We ran r2SCAN meta-GGA on P substituting for Si at the coincidence interface of tetragonal MoSi2(110) with Ti-terminated TiN(111) (one solute atom per 0.71 nm², matched at 4:9 surface cells, rotated by 0.1°, TiN strained by 0.9% and 0.6%) (remark: not checked against measurements; an idealized interface, with no sites tried inside the TiN; the conductor would break within itself first) and found that its bulk-to-free-surface segregation energy of a substitutional solute, bulk MoSi$_{2}$ to MoSi$_{2}$ fracture surface (negative ⇒ segregation favoured) is -0.43 eV.